Computed values

The complex formed by Nb replacing Zr and F replacing O in baddeleyite (zirconium dioxide) (charge +1, spin 1/2, on the O site with 3 Zr at a mean 2.09 Å, about C1 symmetry, nucleus: Zr with 7 O at 2.05 to 2.31 Å, 3.5 Å from the atom with the most spin) was studied in r2SCAN on HSE06 geometries (remark: hardly checked against measurements for such a metal; the isotropic part is numerically unsure by about 3 MHz; the isotropic part lacks core polarization; in a test radical the isotropic part was over 25% off the all-electron value), where its isotropic hyperfine parameter a for zirconium-91 equals -4.43 MHz.
Within r2SCAN meta-GGA, SiC in F-43m (in tension along [221], other stresses relaxed) is found to have a separation of the silicon–carbon neighbours most extended by the load at 12.5% applied tensile strain of 2.089 Å, a separation of the silicon–carbon neighbours most extended by the load at 15% applied tensile strain of 2.149 Å, a separation of the silicon–carbon neighbours most extended by the load at 17.5% applied tensile strain of 2.234 Å, a separation of the silicon–carbon neighbours most extended by the load at 18.1% applied tensile strain of 2.255 Å, a separation of the silicon–carbon neighbours most extended by the load at 18.8% applied tensile strain of 2.284 Å and a separation of the silicon–carbon neighbours most extended by the load at 20% applied tensile strain of 2.341 Å.
isolated In_ad on H:Si(100)-(2×1) (one Si–H bond per dimer atom) was studied in r2SCAN+rVV10 (remark: this method missed its lab check on metal adatoms; may depend on the cell and k-mesh), where its atomic adsorption energy with respect to the isolated atom (negative means binding) equals -1.093 eV.
Within HSE06 hybrid DFT, Os on C's site in C in Fd-3m (charge +1, spin 1/2, about D2d symmetry, nucleus: C with 4 C at 1.53 to 1.55 Å, 3.93 Å from the atom with the most spin, mean of 4 alike) is found to have an A(¹³C) principal value (smallest in magnitude) of 3.23 MHz, a ¹³C hyperfine principal value A<sub>2</sub> (intermediate in magnitude) of 3.34 MHz, a ¹³C hyperfine tensor eigenvalue with the largest absolute value of 6.47 MHz and a core-polarization contribution to the ¹³C isotropic hyperfine coupling constant of -0.71 MHz.
Within r2SCAN on HSE06 geometries, the complex formed by Y replacing La and Sr replacing La in hexagonal lanthana in P-3m1, no. 164 (charge 0, spin 1/2, about C1 symmetry, nucleus: La with 7 O at 2.32 to 2.85 Å, 2.85 Å from the atom with the most spin) (remark: a lower, rearranged state exists) is found to have a net spin within the atom's Voronoi cell of 0.005 electrons.
SiH<sub>2</sub>I adsorbed on the Si-terminated (112) surface of tetragonal WSi<sub>2</sub> precovered with Si at 14.5 nm⁻² (1.24 nm² surface supercell) was studied in r2SCAN+rVV10//rev-vdW-DF2 (remark: the same calculation in rev-vdW-DF2 missed its lab check on clean surfaces; an adsorbed state may be short-lived; the search may have missed a lower arrangement of the layer), where its formation energy relative to SiH<sub>4</sub>(g), HI(g) and H<sub>2</sub>(g) equals -1.93 eV.
Within transition-state theory with Eckart tunneling on r2SCAN-D4//ωB97X-D3(BJ), the gas-phase abstraction Ru(CH2CHCHCH2)(PhEt) + F → Ru(cyclo[C(CHCH3)CHCHCHCHCH])(CH2CHCHCH2) + HF (PhEt: ethylbenzene) (remark: not checked against measurements; in ωB97M-V at 300 °C it's limited by collisions, so only an upper bound; overstated, as the saddle lies below the reactants) is found to have a log10 of the high-pressure-limit rate constant (cm³ molecule⁻¹ s⁻¹) at 100 °C of -9.3, a log10 of the high-pressure-limit rate constant (cm³ molecule⁻¹ s⁻¹) at 200 °C of -9.2, a log10 of the high-pressure-limit rate constant (cm³ molecule⁻¹ s⁻¹) at 300 °C of -9.2 and a log10 of the high-pressure-limit rate constant (cm³ molecule⁻¹ s⁻¹) at 400 °C of -9.2.
An O atom (bonded to 3 Ga; 3.06 Å from the defect) at an O vacancy holding one H (charge +1; as H on metal; the missing O was bonded to 1 In and 2 Ga; nearest metals Ga at 2.0 Å, In at 2.1 Å, Ga at 3.0 Å, Ga at 3.1 Å and Ga at 3.6 Å) in amorphous In-Ga mixed oxide with a molar In-to-Ga ratio of 1:5 was studied in r2SCAN meta-GGA (remark: not checked against measurements; a learned potential made the glass; without the cell's charged background, about 0.2 eV higher per unit of positive charge; with the core hole its sign may differ), where its ΔE<sub>B</sub>(O 1s, initial state) with respect to the pristine-film O average equals 0.21 eV and its initial-state ΔBE(O 1s) vs. the same atom without the defect equals 0.02 eV.
Within r2SCAN on HSE06 geometries, Ca on Sn's site in rutile SnO2 in P42/mnm (charge -1, spin 1/2, about Cs symmetry) is found to have a total calcium spin population of -0.01 electrons, a total oxygen spin population of 1.03 electrons and a total tin spin population of -0.02 electrons.
Within dielectric-dependent r2SCAN hybrid on r2SCAN geometries, Ni on Ge's site at the perfect screw dislocation in germanium (Ge) in Fd-3m, no. 227 (Burgers vector 1/2⟨110⟩, line along ⟨110⟩, core structure: glide set, reconstructed with a double period, one defect per 16.1 Å of line) (remark: the same calculation in r2SCAN missed its lab check in Si; an electronic state is unsure) is found to have an E<sub>b</sub> to the dislocation (q = -1, E<sub>b</sub> > 0 attractive) of 0.96 eV.
A gain peak (mostly the antisymmetric N-C stretch of CH3 bonded to N) in the infrared difference spectrum (after less before, reacting groups only, field normal to the surface, 20 cm-1 line width) of the step Mg-O-H* + Hf(NMe2)4 → Mg-O-Hf(NMe2)3* + HNMe2 (earlier: MgCp2 binds at O-H and loses Cp as CpH, then H2O replaces the grafted group's Cp with OH, releasing CpH) on α-cristobalite SiO<sub>2</sub>(101) with a single-silanol density of 4.9 nm⁻² (1.6 nm² supercell) was studied in r2SCAN+rVV10 (remark: such values missed their lab check in r2SCAN+rVV10; other bonds also changed, which the equation doesn't show; the product may have lower forms), where its harmonic vibrational frequency equals 1179 1/cm.
Within GGA-PBEsol, atomic N on a single ZrS<sub>2</sub> sheet (1T polytype, isolated adatom) (remark: the same calculation in r2SCAN+rVV10 missed its lab check on barriers; the adatom is metastable, as it's lower once it enters or rearranges the surface; it may sink or react before it hops) is found to have an adatom migration barrier for hopping in the most favorable direction of 1.266 eV.
Within HSE06 on r2SCAN geometries, an O atom (bonded to 1 In and 2 Ga; 3.83 Å from the defect) (the higher in coupling of 2 such) at an O vacancy holding one H (charge +1; as H on metal; the missing O was bonded to 1 In, 1 Ga and 1 Zn; nearest metals Ga at 1.8 Å, In at 2.1 Å, Zn at 2.3 Å, Ga at 3.1 Å and In at 3.7 Å) in amorphous 3:2:1 indium-gallium-zinc oxide (remark: such values missed their lab check; a learned potential made the glass) is found to have an electric quadrupole coupling constant C_Q of the O-17 nucleus of 5.96 MHz.
An O atom (of a hydroxyl; neighbours Ga at 1.94 Å (which has 4 O), Zn at 2.11 Å (4 O), In at 2.24 Å (6 O); H at 0.974 Å; 0.97 Å from the defect) at interstitial H (charge +1; as a hydroxyl; nearest metals Ga at 2.3 Å, Zn at 2.6 Å, In at 2.6 Å, Zn at 3.1 Å and Zn at 3.4 Å) in underdense amorphous InGaZnO<sub>4</sub> of density 5.24 g/cm³ (1 eV smearing, energy calibration from the experimental ZnO peak position) was studied in LAK with a full core hole on r2SCAN geometries (remark: such values missed their lab check; a learned potential made the glass), where its leading-edge position of the O K-edge XAS at σ<sub>abs</sub> = 0.25 Mb equals 534.27 eV, its spectral centroid E<sub>c</sub> of the oxygen K-edge absorption in the range 528 to 548 eV equals 539.47 eV, its energy of the 1st of 3 peaks in the oxygen K-edge X-ray absorption spectrum equals 536.2 eV, its O K-edge NEXAFS peak energy (2nd peak out of 3) equals 540.1 eV and its O K-edge XAS peak energy E<sub>peak</sub> (3rd of 3) equals 542.5 eV.
the reaction Rh(hfac)(CO)2(g) + 10/3 O3(g) + 5/2 H2(g) → Rh(s) + 7 CO2(g) + 6 HF(g) (hfac: hexafluoroacetylacetonate) was studied in rev-vdW-DF2 (remark: this method missed its lab check, putting depositions too far uphill), where its electronic energy change of the reaction, ΔE equals -28.84 eV, its reaction free energy at 200 °C with each gas at 1 bar equals -32.74 eV, its reaction free energy at 300 °C with each gas at 1 bar equals -33.63 eV and its reaction free energy at 400 °C with each gas at 1 bar equals -34.50 eV.
Within rev-vdW-DF2, the Si<sub>3</sub>H<sub>8</sub>* → SiH<sub>3</sub>SiHSiH<sub>3</sub>* + H* step on a CoSi(100) slab with Co/Si termination and 3.2 Me-amd per nm² already adsorbed (1.56 nm² cell, Me-amd: N,N'-dimethylacetamidinate) (remark: this method missed its lab check on clean surfaces' barriers; the layer rearranges into a lower form than its reference; the layer has a lower arrangement that the search missed; the barrier may be far too high, as the path may not begin at the reactant's lowest pose) is found to have a reverse activation barrier from the separately adsorbed products of 0.62 eV.
gaseous NC4H8 (name: the neutral radical of the pyrrolidino ligand) was studied in binary-encounter-Bethe (BEB) theory on G0W0 levels//ωB97X-D3(BJ) (remark: not checked against measurements), where its 70 eV total electron ionisation (EI) cross-section equals 13.0 Å², its 100 eV total electron ionisation (EI) cross-section equals 12.7 Å², its 200 eV total electron ionisation (EI) cross-section equals 10.1 Å², its 500 eV total electron ionisation (EI) cross-section equals 5.92 Å² and its 1000 eV total electron ionisation (EI) cross-section equals 3.59 Å².
One impact of a neutral 15 eV Ar atom on ML WS<sub>2</sub> (along the surface normal, aimed 0.1 Å off the outermost atom (S), line of flight 0.10 Å from S at the top and 1.73 Å from W 1.6 Å down from the top, substrate at 0 K, depths positive below the host's highest atom, negative above) was studied in r2SCAN molecular dynamics (remark: one trajectory, not a mean), where its total kinetic energy of the slab atoms after 1.3 fs equals 0.00 eV, its total kinetic energy of the slab atoms after 8.9 fs equals 0.00 eV, its total kinetic energy of the slab atoms after 16.7 fs equals 0.02 eV, its total kinetic energy of the slab atoms after 25.1 fs equals 0.84 eV, its total kinetic energy of the slab atoms after 29.4 fs equals 2.58 eV and its total kinetic energy of the slab atoms after 58.5 fs equals 5.57 eV.
Within r2SCAN meta-GGA, Ba on B's site in BN in F-43m (remark: this charge state isn't settled) is found to have a nearest-neighbour Ba–N distance, charge state +3 of 1.98 Å, an off-center distance of the Ba dopant, charge state +3 of 0.23 Å, a nearest-neighbour Ba–N distance, charge state +2 of 1.92 Å, an off-center distance of the Ba dopant, charge state +2 of 0.33 Å, a nearest-neighbour Ba–N distance, charge state +1 of 1.90 Å and an off-center distance of the Ba dopant, charge state +1 of 0.34 Å.
The complex formed by H at an interstitial site and Ti replacing Hf in hafnia (HfO<sub>2</sub>) in Pca2<sub>1</sub>, no. 29 (charge +2, C1 symmetry, local vibrational mode: the 3rd highest of 3, a bend or wag of H across its bond to O) was studied in r2SCAN meta-GGA (remark: may lie within the host's longitudinal optical band), where its fractional contribution of the defect's hydrogen atom to the kinetic energy of the mode equals 0.75, its squared amplitude of the normalised mass-weighted eigenvector on one O atom at a distance of 0.97 Å from the defect H equals 0.04 and its mode KE fraction on one Ti (2.33 Å from defect H) equals 0.02.
Within LC-ωPBE-D3(BJ)/SMD//B3LYP-D4 with no outer waters, the aqueous conversion of [Ta(C9H6NO)(OH)4] (distorted octahedral, singlet, ligand bound by 1 phenolic O and 1 ring N) to [Ta(C9H7NO)(OH)5] (octahedral, singlet, ligand bound by 1 phenolic O, protonated at ring N) (balanced by liquid water; ligand, in any protonation state: 8-hydroxyquinolinate) (remark: not checked against measurements) is found to have a standard Gibbs energy difference (products − reactants) at 25 °C of 29.0 kJ mol⁻¹.
The etch step CHF3(g) → CF2 (near the surface, with no covalent bond to it) + F (on 1 Al) + H (on 1 O) (CHF3 breaking its C-F bond) on clean a-Al<sub>2</sub>O<sub>3</sub> surface (1.11 nm² supercell) was studied in r2SCAN+rVV10 (remark: one patch of a glass that a learned potential made; other bonds change too), where its change in outward dipole moment per cell from the initial surface to the transition state equals 0.34 e Å.
Fe replacing Al in w-aluminum nitride (charge -1, spin 2, about Cs symmetry, nucleus: Al with 4 N at 1.84 to 1.91 Å, 3.09 Å from the atom with the most spin) was studied in PBEsol on HSE06 geometries (remark: not a gapped ground state in this method; the isotropic part lacks core polarization), where its a<sub>iso</sub>(²⁷Al) equals 2.65 MHz and its ²⁷Al anisotropic hyperfine constant b (A∥ = a + 2b) equals 0.63 MHz.
Within DD-RSH-CAM, Cu at an interstitial site in Al<sub>8</sub>SbAs<sub>7</sub> in F-43m, no. 216 (ordered alloy) is found to have a nearest-neighbour Cu–As distance, charge state +1 of 2.49 Å.
Within r2SCAN+rVV10, the reaction Ge-O + NH3 → Ge-NH2 + H-O of one molecule with one Ge-O bond in amorphous GeO2 (at one 1.76 Å bond picked as typical, with the attacked Ge bonded to O at 1.74, O at 1.75, O at 1.76 and O at 1.77 Å, and the leaving O to 2 Ge at an angle of 126° to the bond, before the molecule comes) (remark: a learned potential made the glass) is found to have a Bader atomic charge Q of the attacked germanium centre of 2.51 e and a net Bader charge on the departing O of -1.25 e.
The reaction Si-C + H2 → Si-H + H-C of one molecule with one Si-C bond in amorphous SiCN:H with a hydrogen content of 21 at.% (simulation cell Si<sub>46</sub>N<sub>32</sub>C<sub>26</sub>H<sub>28</sub>) (local geometry of one 2.03 Å bond selected for an energetically low transition state: target Si linked to 2 N and 2 C, outgoing C to 4 Si with back bonds at 112°, 121° and 131° to the reacting bond) was studied in PBE0-D3(BJ) on r2SCAN+rVV10 geometries (remark: the glass is a bond-switching model; this glass's gap and easiest reactions may be those of defects), where its computed Γ-point band gap of the cell before the molecule is introduced equals 4.65 eV, its computed E<sub>g</sub> (supercell, Γ, pre-reaction complex) equals 4.59 eV, its computed E<sub>g</sub> (Γ point, TS) equals 4.71 eV and its computed Γ-point band gap of the product supercell equals 4.88 eV.
Within HSE06 (relaxed in HSE06), N_O in amorphous In-Zn oxide (In:Zn = 5:1) (n-type limit (E<sub>F</sub> at the CBM), references ½N<sub>2</sub> and ½O<sub>2</sub>) (remark: a learned potential made the glass; not checked against measurements, and a related check on crystals missed) is found to have a standard deviation of the formation energy over sites, charge state -1 of 0.30 eV.
GaN (space group P63mc) doped with 1.2×10²¹ cm⁻³ Bi (2.78% of the N sublattice) (periodic neutral impurities, r2SCAN lattice of the undoped host, spin-orbit coupling neglected) was studied in TASK on r2SCAN geometries (remark: not checked against measurements), where its computed centroid of the Bi p-derived gap state above the VBM equals 1.13 eV, its computed lower bound of the Bi p defect band in the gap, referenced to the VB edge equals 0.71 eV, its computed top of the Bi p impurity level in the band gap, relative to the valence band maximum equals 1.64 eV, its electron occupancy of the Bi p-derived defect level in the gap equals 100 % and its Bi-projected weight of the Bi p-derived gap state equals 35 %.
Al replacing Cu at the Σ5 [001](310) symmetrical tilt boundary of fcc Cu (1 Al per 0.20 nm² of GB, tension ⊥ GB, 0 K, fixed lateral cell, 40-site bicrystal, min. lateral size 3.6 Å, GB–GB distance 12 Å) was studied in GGA-PBEsol (remark: not checked against measurements; too small to tell from the scatter between runs), where its relative change in theoretical tensile strength from the clean GB equals 8.6 %.
Within rev-vdW-DF2, solid Ti(OCH2tBu)2(C6H6NO)2 (C6H6NO has SMILES [O-]Cc1ccccn1) (molecular crystal, space group Cc, 2 formula units per primitive cell) is found to have a D<sub>calc</sub> of 1.274 g/cc and a lattice repeat distance along the unique axis of 22.701 Å.
Within DFT-LDA, the hcp Ru (21-31) twin grain boundary with Mn solute atoms (substitutional solute on the Ru site, 3.21 atoms nm⁻²) is found to have a Mn solute magnetic moment of 1.77 Bohr magnetons.
Within RPBE, C solute at the bcc W Σ5 (001) twist grain boundary (Γ = 1/1.00 atoms/nm²) (remark: the same calculation in r2SCAN missed its lab check) is found to have an energy change on moving the solute from an interstitial site in bulk W to the most stable segregation site of -3.42 eV.